First-principles data

We ran r²SCAN on the In0.5Al0.5As/InP(001) interface and found that its valence band discontinuity ΔE_v (positive if higher in In0.5Al0.5As) is 0.15 eV and its conduction band discontinuity ΔE_c (positive if higher in In0.5Al0.5As) is 0.27 eV.

We ran r²SCAN on the interface of Ge on Si(001) and found that its valence band discontinuity ΔE_v (positive if higher in Ge) is 0.81 eV and its conduction band discontinuity ΔE_c (positive if higher in Ge) is 0.32 eV.

We ran r²SCAN on the interface of Al0.5Ga0.5As on GaAs(001) and found that its valence band discontinuity ΔE_v (positive if higher in Al0.5Ga0.5As) is -0.25 eV and its conduction band discontinuity ΔE_c (positive if higher in Al0.5Ga0.5As) is 0.26 eV.

When the interface of AlN on GaN(0001) is calculated with r²SCAN, the valence band discontinuity ΔE_v (positive if higher in AlN) is -0.50 eV and the conduction band discontinuity ΔE_c (positive if higher in AlN) is 1.51 eV.